Computed values

crystal; space group; case; functional; remark; E − E(C2/m order, 38% unlike pairs) [meV atom⁻¹]
Cr2Ti5N7; C2/m, No. 12; C2/m-type order, 48% pairs of dissimilar atoms; DFT-r2SCAN; doubtful: it includes the strain energy of another functional's geometry; -5.127
Zr5Hf2N7; C2/m, No. 12; C2/m-type order, 33% pairs of dissimilar atoms; PET-OMat-S (machine-learned potential); -; 3.202
In2Sc5N7; C2/m, No. 12; C2/m-type order, 33% pairs of dissimilar atoms; PW91; doubtful: it includes the strain energy of another functional's geometry; 0.245